Computed values

According to DFT-r2SCAN, CaSn₃ (space group Pm3̄m) has a ΔEf of -0.36 eV per atom. As measured, it has a formation enthalpy of -180 kJ/mol, or -0.4664 eV/atom.
At the DFT-r2SCAN level, K2NaGaP2 (space group Ibam) shows a ΔEf of -0.60 eV per atom.
According to DFT-r2SCAN, ScHf₅N₆ (space group R3̄m) has a ΔEf of -1.98 eV per atom.
At the DFT-r2SCAN level, TiSn₂O₄ (space group P4₂/mbc) shows a ΔEf of -2.21 eV per atom.
According to DFT-r2SCAN, Zr₆CuBi₂ (space group P6̄2m) has a ΔEf of -0.37 eV per atom.
At the DFT-r2SCAN level, IrB₂ (space group Pmmn) shows a ΔEf of -0.12 eV per atom.
At the r2SCAN+rVV10 level, PrTeCl (space group P4/nmm) shows a ΔEf of -2.23 eV per atom.
At the r2SCAN+rVV10 level, Y₄SbS₂ (space group Cmcm) shows a ΔEf of -1.74 eV per atom.